{"formula": "Au adatom on free-standing monolayer SnS (puckered)", "xc": "r²SCAN+rVV10", "remark": "not checked against measurements", "binding energy of the free neutral atom to the sheet (positive if bound) [eV]": 1.91}
{"formula": "an adatom of Cl on free-standing monolayer 1T-HfSe2", "xc": "r²SCAN+rVV10", "remark": "depends on the cell's size; not checked against measurements", "binding energy of the free neutral atom to the sheet (positive if bound) [eV]": 1.29}
{"formula": "in-layer Se interstitial defect in free-standing ML 2H-WSe2", "xc": "rev-vdW-DF2", "remark": "the same atoms are lower as another defect; not checked against measurements", "binding energy of the free neutral atom to the sheet (positive if bound) [eV]": -2.99}
{"formula": "single Au atom adsorbed on a free-standing β-arsenene monolayer", "xc": "r²SCAN+rVV10", "remark": "not checked against measurements", "binding energy of the free neutral atom to the sheet (positive if bound) [eV]": 1.75}
{"formula": "Bi adatom defect on a suspended 1T-SnSe2 monolayer", "xc": "HSE06", "remark": "depends on the cell's size; not checked against measurements", "binding energy of the free neutral atom to the sheet (positive if bound) [eV]": 1.45}
{"formula": "interstitial atom of S sitting inside the free-standing TiS3 monolayer", "xc": "r²SCAN+rVV10", "remark": "the same atoms are lower as another defect; not checked against measurements", "binding energy of the free neutral atom to the sheet (positive if bound) [eV]": 0.64}
{"formula": "an adatom of N on free-standing monolayer InSe", "xc": "rev-vdW-DF2", "remark": "the same atoms are lower as another defect; not checked against measurements", "binding energy of the free neutral atom to the sheet (positive if bound) [eV]": 1.61}
{"formula": "single Sn atom adsorbed on a suspended 2H-WS2 monolayer", "xc": "r²SCAN+rVV10", "remark": "not checked against measurements", "binding energy of the free neutral atom to the sheet (positive if bound) [eV]": 1.01}
{"formula": "an adatom of H on free-standing monolayer SnO", "xc": "HSE06", "remark": "not checked against measurements", "binding energy of the free neutral atom to the sheet (positive if bound) [eV]": 1.05}
{"formula": "free-standing 1T-PtSe2 monolayer with an Ti interstitial inside the layer", "xc": "HSE06", "remark": "not checked against measurements", "binding energy of the free neutral atom to the sheet (positive if bound) [eV]": 4.98}
{"formula": "O adatom on free-standing monolayer GeS (puckered)", "xc": "rev-vdW-DF2", "remark": "the same atoms are lower as another defect; depends on the cell's size; not checked against measurements", "binding energy of the free neutral atom to the sheet (positive if bound) [eV]": 4.38}
{"formula": "an adatom of Te on free-standing monolayer 2H-WTe2", "xc": "rev-vdW-DF2", "remark": "not checked against measurements", "binding energy of the free neutral atom to the sheet (positive if bound) [eV]": 1.45}
{"formula": "Pt adatom defect on a suspended 1T-SnS2 monolayer", "xc": "r²SCAN+rVV10", "remark": "not checked against measurements", "binding energy of the free neutral atom to the sheet (positive if bound) [eV]": 5.01}
{"formula": "an adatom of Mo on free-standing monolayer phosphorene", "xc": "HSE06", "remark": "the same atoms are lower as another defect; not checked against measurements", "binding energy of the free neutral atom to the sheet (positive if bound) [eV]": 2.47}
{"formula": "an adatom of Cu on free-standing monolayer 2H-MoSe2", "xc": "rev-vdW-DF2", "remark": "not checked against measurements", "binding energy of the free neutral atom to the sheet (positive if bound) [eV]": 1.26}
{"formula": "free-standing 1T-PtS2 monolayer with an Pt interstitial inside the layer", "xc": "r²SCAN+rVV10", "remark": "the same atoms are lower as another defect; not checked against measurements", "binding energy of the free neutral atom to the sheet (positive if bound) [eV]": 3.20}
{"formula": "lone Ti adatom on free-standing Cairo-pentagonal monolayer PdS2", "xc": "rev-vdW-DF2", "remark": "not checked against measurements", "binding energy of the free neutral atom to the sheet (positive if bound) [eV]": 6.58}
{"formula": "Bi adsorbed on free-standing single-layer GaSe", "xc": "r²SCAN+rVV10", "remark": "not checked against measurements", "binding energy of the free neutral atom to the sheet (positive if bound) [eV]": 0.24}
{"formula": "Mo interstitial embedded within the layer of free-standing single-layer Janus 2H-MoSSe", "xc": "r²SCAN+rVV10", "remark": "the same atoms are lower as another defect; not checked against measurements", "binding energy of the free neutral atom to the sheet (positive if bound) [eV]": 1.55}
{"formula": "Se adatom on free-standing monolayer GeSe (puckered)", "xc": "HSE06", "remark": "not checked against measurements", "binding energy of the free neutral atom to the sheet (positive if bound) [eV]": 2.17}
{"formula": "Ga adsorbed on free-standing single-layer GaS", "xc": "r²SCAN+rVV10", "remark": "not checked against measurements", "binding energy of the free neutral atom to the sheet (positive if bound) [eV]": 0.79}
{"formula": "in-layer H interstitial defect in free-standing ML 2H-MoS2", "xc": "HSE06", "remark": "the same atoms are lower as another defect; not checked against measurements", "binding energy of the free neutral atom to the sheet (positive if bound) [eV]": 0.41}
{"formula": "Sb/β-antimonene (adatom on a free-standing monolayer)", "xc": "HSE06", "remark": "depends on the cell's size; not checked against measurements", "binding energy of the free neutral atom to the sheet (positive if bound) [eV]": 1.23}
{"formula": "an adatom of C on free-standing monolayer h-BN", "xc": "r²SCAN+rVV10", "remark": "not checked against measurements", "binding energy of the free neutral atom to the sheet (positive if bound) [eV]": 1.08}